Simulation summary

Crystal & Space group & System & Theory & Result \\
\hline
Ag$_2$GaAlS$_4$ & I$\bar{4}$, tetragonal & at 300 K & r²SCAN & percentage ratio of third-order to harmonic forces under classical thermal sampling 21; percent of heat-carrying phonon scattering due to four-phonon processes 33; percentage of lattice thermal conductivity from wave-like tunnelling 13 \\
YOS & Cmce, orthorhombic & at 300 K & r²SCAN & percentage ratio of third-order to harmonic forces under classical thermal sampling 15; percent of heat-carrying phonon scattering due to four-phonon processes 5; percentage of lattice thermal conductivity from wave-like tunnelling 6 \\
Zn2SnGeP4 & I-4 & at 600 K & r²SCAN & percentage ratio of third-order to harmonic forces under classical thermal sampling 23; percent of heat-carrying phonon scattering due to four-phonon processes 19; percentage of lattice thermal conductivity from wave-like tunnelling 1 \\
BiMgVO$_5$ & P2$_1$/c, monoclinic & at 300 K & r²SCAN & percentage ratio of third-order to harmonic forces under classical thermal sampling 14; percent of heat-carrying phonon scattering due to four-phonon processes 7; percentage of lattice thermal conductivity from wave-like tunnelling 14 \\
ScZr3Sb2 & I4mm & at 300 K & r²SCAN & percentage ratio of third-order to harmonic forces under classical thermal sampling 14; percent of heat-carrying phonon scattering due to four-phonon processes 7; percentage of lattice thermal conductivity from wave-like tunnelling 2 \\
PbFeO(BO$_3$) & Pnma, orthorhombic & at 600 K & r2SCAN+U & percentage ratio of third-order to harmonic forces under classical thermal sampling 20; percent of heat-carrying phonon scattering due to four-phonon processes 15; percentage of lattice thermal conductivity from wave-like tunnelling 28 \\
FeGaRuO6 & P-31c & at 300 K & r2SCAN+U & percentage ratio of third-order to harmonic forces under classical thermal sampling 16; percent of heat-carrying phonon scattering due to four-phonon processes 4; percentage of lattice thermal conductivity from wave-like tunnelling 7 \\
Ca$_6$Te$_5$ & C2/m, monoclinic & at 300 K & r2SCAN+rVV10 & percentage ratio of third-order to harmonic forces under classical thermal sampling 21; percent of heat-carrying phonon scattering due to four-phonon processes 9 \\